DFT results

The etch step (*Si)2(*SiH)SiH + Br2(g) → (*Si)2SiHBr + *SiHBr (Br2 breaking the Si-Si dimer bond) on Si(100)(2×1)-H, one H atop each dimer atom (cell area 1.18 nm²) was studied in r²SCAN+rVV10, where its length of the new Si-Br bond in the product (shorter of two) equals 2.23 Å and its length of the new Si-Br bond in the product (longer of two) equals 2.23 Å.